Calculations on polar orthorhombic Hf₀.₅Zr₀.₅O₂ with Ce substituting for 6.25% of the cations ((111) film, in-plane biaxial strain +2%, a single quasi-random Hf₁₅Zr₁₅Ce₂O₆₄ configuration) with r2SCAN+rVV10 yield a volume per cation site of 34.80 Å³, a mean polar displacement of the anions from their fluorite sites of 0.260 Å and a mean in-plane stress (positive if tensile) of 6.8 GPa.

With r2SCAN+rVV10, we obtain for tetragonal (P42/nmc) Hf₀.₅Zr₀.₅O₂:Al with Al at a cation-site fraction of 12.5% and compensating V_O at an O-site fraction of 3.12% (coherent with the (111) plane of the polar phase at 0% biaxial strain, in its own most stable orientation, one SQS supercell (Hf₁₄Zr₁₄Al₄O₆₂)) (remark: the tetragonal cell is distorted, and is tetragonal only on average) a volume per cation site of 32.84 Å³ and a mean in-plane stress (positive if tensile) of 1.1 GPa.